r2SCAN+rVV10 predicts that monoclinic (P21/c) Hf0.5Zr0.5O2 with Y on 6.25% of the cation sites and compensating vacancies on 1.56% of the O sites (clamped to the polar phase's (001) plane at 0% biaxial strain, in its own lowest orientation, one quasi-random Hf15Zr15Y2O63 cell) has an average QTAIM atomic charge of Y of 2.24 e, an average QTAIM atomic charge of Hf of 2.72 e, an average QTAIM atomic charge of Zr of 2.68 e and an average QTAIM atomic charge of O of -1.35 e.
r2SCAN+rVV10 predicts that yttrium and scandium co-doped monoclinic HfO2 (P21/c) on 6.25% and 6.25% of cation sites respectively, with 3.12% of O sites vacant for charge compensation (stress-free, one quasi-random Hf28Y2Sc2O62 cell) has an average QTAIM atomic charge of Y of 2.25 e, an average QTAIM atomic charge of Hf of 2.72 e, an average QTAIM atomic charge of Sc of 2.11 e and an average QTAIM atomic charge of O of -1.37 e.
r2SCAN+rVV10 predicts that polar orthorhombic Hf0.5Zr0.5O2 whose cation sites are 6.25% Y and 3.12% Ce, with 1.56% of the O sites vacant to compensate (stress-free, one quasi-random Zr15Hf14Y2CeO63 cell) has an average QTAIM atomic charge of Y of 2.25 e, an average QTAIM atomic charge of Hf of 2.73 e, an average QTAIM atomic charge of Zr of 2.69 e, an average QTAIM atomic charge of Ce of 2.37 e and an average QTAIM atomic charge of O of -1.35 e.
r2SCAN+rVV10 gives Y-doped tetragonal (P42/nmc) HfO2 with Y on 6.25% of cation sites and compensating vacancies on 1.56% of O sites (clamped to the polar phase's (111) plane at -3% biaxial strain, in its own lowest orientation, one quasi-random Hf30Y2O63 cell) (remark: the tetragonal cell is distorted, and is tetragonal only on average) an average QTAIM atomic charge of Y of 2.26 e, an average QTAIM atomic charge of Hf of 2.72 e and an average QTAIM atomic charge of O of -1.37 e.